First-principles data

Within r²SCAN, Hf2TiVN4 (space group P4mm) (at 8 GPa) is found to have a density of states within about 0.2 eV of the Fermi energy of 0.472 states/eV per atom.
Within LAK, ZrHfInC (space group P-6m2, no. 187) is found to have a density of states within about 0.2 eV of the Fermi energy of 0.244 states/eV per atom.
CrSb (space group Pnma, no. 62) (under 10 GPa) was studied in PBEsol, where its density of states within about 0.2 eV of the Fermi energy equals 0.547 states/eV per atom, its spin polarization around the Fermi energy equals -28.08 %, its maximum site-projected spin moment equals 2.334 Bohr magnetons and its enthalpy difference with respect to the P63/mmc structure equals -18.07 meV atom⁻¹. In experiments on CrSb (hexagonal, P63/mmc) at ambient pressure, the ordered moment is 2.7 μB (for Cr, neutron diffraction).
TaVCo6 (space group P-6m2, no. 187) was studied in MS2, where its density of states within about 0.2 eV of the Fermi energy equals 0.702 states/eV per atom.
Within RPBE, SrCaAl4Si4 (space group P2/m) (remark: doubtful) is found to have a density of states within about 0.2 eV of the Fermi energy of 0.099 states/eV per atom.
Within optB88-vdW, ZnRuAs2 (space group R3m, no. 160) is found to have a density of states within about 0.2 eV of the Fermi energy of 0.772 states/eV per atom and a mean carrier speed at the Fermi energy of 3.575 10⁵ m/s.
MnSn2 (space group I4/mcm, no. 140) ((100)-plane biaxial strain: -0.75%) was studied in LAK, where its density of states within about 0.2 eV of the Fermi energy equals 0.435 states/eV per atom, its spin polarization around the Fermi energy equals -19.11 % and its maximum site-projected spin moment equals 3.004 Bohr magnetons. Measurements on unstrained MnSn2 (tetragonal, I4/mcm) find an ordered moment of 2.33 μB (for Mn, 4.2 K).
Within PBEsol, Sr2RuNbO6 (space group I4/m, no. 87) ((001)-plane biaxial strain: -1.5%) is found to have a density of states within about 0.2 eV of the Fermi energy of 0.326 states/eV per atom, a spin polarization around the Fermi energy of -73.79 %, a maximum site-projected spin moment of 0.749 Bohr magnetons, a total energy per atom referenced to zero strain of 6.699 meV atom⁻¹ and an average in-plane normal stress (+ tensile, − compressive) of -5.393 GPa.
Within SCAN, Au2Ga (space group P63/mmc) is found to have a density of states within about 0.2 eV of the Fermi energy of 0.294 states/eV per atom.
B2 CoGa (space group Pm-3m) (-0.8% uniaxial strain along [111]) was studied in PBEsol, where its density of states within about 0.2 eV of the Fermi energy equals 0.610 states/eV per atom, its mean carrier speed at the Fermi energy equals 2.589 10⁵ m/s, its total energy per atom referenced to zero strain equals 0.707 meV atom⁻¹ and its σ_uniaxial (tensile > 0) equals -2.494 GPa.
A sheet of ZrReSe4 was studied in PBEsol+SOC, where its density of states within about 0.2 eV of the Fermi energy equals 0.390 states/eV per atom.
hcp Sc was studied in LDA, where its density of states within about 0.2 eV of the Fermi energy equals 1.923 states/eV per atom and its mean carrier speed at the Fermi energy equals 2.489 10⁵ m/s.